Calculated properties

compound  symmetry  case  functional  remark  result
Al3 Nb1  I4/mmm, tetragonal  vacancy-assisted Na migration, on the Al sublattice, in a pair with one Al vacancy  r2SCAN meta-GGA  -  Bader charge of Na (at the transition state) 0.71 e; magnetic moment of Na (at the transition state) 0 μB; relaxation volume (at the transition state) 7.2 Å³; shortest Na-Al distance (at the transition state) 2.73 Å; shortest Na-Nb distance (at the transition state) 2.89 Å
C1 Mo1  P-6m2, hexagonal  Na-for-Mo substitution  r2SCAN meta-GGA  -  Bader charge of Na 0.77 e; magnetic moment of Na 0 μB; relaxation volume 3.0 Å³; shortest Na-C distance 2.34 Å; shortest Na-Mo distance 2.77 Å
Os  P6_3/mmc, hexagonal  vacancy-assisted Na migration, on the Os sublattice, in a pair with one Os vacancy  r2SCAN meta-GGA  -  Bader charge of Na (at the transition state) 0.75 e; magnetic moment of Na (at the transition state) 0 μB; relaxation volume (at the transition state) 2.0 Å³; shortest Na-Os distance (at the transition state) 2.67 Å
an extra Na atom in amorphous Ru50Zr50  -  relaxed from the largest voids, mean over sites  r2SCAN meta-GGA  a learned potential made the glass  Bader charge of Na (at the easiest hop's saddle) 0.70 e; Bader volume of Na (at the easiest hop's saddle) 7.6 Å³; magnetic moment of Na (at the easiest hop's saddle) 0 μB; distance from Na to its nearest atom (at the easiest hop's saddle) 2.59 Å